Simulation summary

HSE06 run on Fe-doped tetragonal (P42/nmc) HfO₂ with Fe on 12.5% of cation sites and compensating vacancies on 3.12% of O sites, stress-free, one quasi-random Hf28Fe4O62 cell (remark: not checked against measurements; the tetragonal cell is distorted, and is tetragonal only on average) finished: min(apc, bpc, cpc) = 5.051 angstrom, intermediate edge length of the pseudocubic cell = 5.087 angstrom, largest pseudocubic lattice parameter = 5.126 angstrom
r²SCAN run on tetragonal polymorph of HfO₂ (P42/nmc) with 3.12% of its cation sites taken by Al and 3.12% by Ta, stress-free, one quasi-random Hf30AlTaO64 cell (remark: not checked against measurements; the tetragonal cell is distorted, and is tetragonal only on average) finished: min(apc, bpc, cpc) = 5.057 angstrom, intermediate edge length of the pseudocubic cell = 5.087 angstrom, largest pseudocubic lattice parameter = 5.245 angstrom